orthorhombic hafnium(IV) oxide (HfO₂) (Pca2₁), scandium–tantalum defect pair (ScHf–TaHf), charge +1, spin 1/2, about C1 symmetry, nucleus: Hf with 7 O at 2.03 to 2.26 Å, 2.24 Å from the atom with the most spin | DD-PBE0 on HSE06 geometries (remark: the electron may be partly the host's own; the isotropic part lacks core polarization) | isotropic ¹⁷⁷Hf hyperfine coupling a: -14.4 MHz | axial ¹⁷⁷Hf hyperfine coupling b (A∥ = a + 2b): 0.27 MHz